We ran r²SCAN on Sr2AgSn [P4/mmm] and found that its Re(ε) at 633 nm is -2.2 and its absorptive part ε_2 of the complex permittivity for 633 nm light is 13.
We ran r²SCAN on the Co-Rh compound Co3Rh2 [C2/m] and found that its Re(ε) at 633 nm is -9.2 and its absorptive part ε_2 of the complex permittivity for 633 nm light is 32.
When TmRh3C [Pm-3m] is calculated with r²SCAN, the Re(ε) at 633 nm is 16 and the absorptive part ε_2 of the complex permittivity for 633 nm light is 21.
When the Mg-Pd compound MgPd2 [C2/m] is calculated with r²SCAN, the Re(ε) at 633 nm is -7.9 and the absorptive part ε_2 of the complex permittivity for 633 nm light is 22.
We ran r²SCAN on the barium palladium copper antimonide Ba2Pd3CuSb4 [P-4m2] and found that its Re(ε) at 633 nm is -3.3 and its absorptive part ε_2 of the complex permittivity for 633 nm light is 7.2.
We ran r²SCAN on the Rh-Au-Zn compound RhAu6Zn12 [R-3m] and found that its Re(ε) at 633 nm is -12 and its absorptive part ε_2 of the complex permittivity for 633 nm light is 30.
When the Ti-Nb-Au compound TiNb2Au [P4/mmm] is calculated with r²SCAN, the Re(ε) at 633 nm is -8.3 and the absorptive part ε_2 of the complex permittivity for 633 nm light is 24.
We ran r²SCAN on SrNi4Sb2 [R-3m] and found that its Re(ε) at 633 nm is -3.3 and its absorptive part ε_2 of the complex permittivity for 633 nm light is 12.
When Ca2Pd3P3 [Immm] is calculated with r²SCAN, the Re(ε) at 633 nm is 0.49 and the absorptive part ε_2 of the complex permittivity for 633 nm light is 12.
When BaRh4P2 [P42/mnm] is calculated with r²SCAN, the Re(ε) at 633 nm is -6.4 and the absorptive part ε_2 of the complex permittivity for 633 nm light is 24.
We ran r²SCAN on the Ni-Pd-Ga compound NiPd3Ga2 [Ibam] and found that its Re(ε) at 633 nm is -3.0 and its absorptive part ε_2 of the complex permittivity for 633 nm light is 18.
We ran r²SCAN on the rubidium cobalt hydride RbCoH3 [P63/mmc] and found that its Re(ε) at 633 nm is 2.5 and its absorptive part ε_2 of the complex permittivity for 633 nm light is 0.70.
We ran r²SCAN on ordered Sc3PTe1.5S0.5 [C2/m] and found that its Re(ε) at 633 nm is 3.4 and its absorptive part ε_2 of the complex permittivity for 633 nm light is 11.
When the Pt-Ga-Sn compound Pt5GaSn [P4/mmm] is calculated with r²SCAN, the Re(ε) at 633 nm is -4.6 and the absorptive part ε_2 of the complex permittivity for 633 nm light is 29.
We ran r²SCAN on the Co-W-Al compound Co2WAl [P4/mmm] and found that its Re(ε) at 633 nm is 3.8 and its absorptive part ε_2 of the complex permittivity for 633 nm light is 24.
We ran r²SCAN on the Pd-Pt-Ga compound PdPt3Ga [Cmcm] and found that its Re(ε) at 633 nm is -9.4 and its absorptive part ε_2 of the complex permittivity for 633 nm light is 24.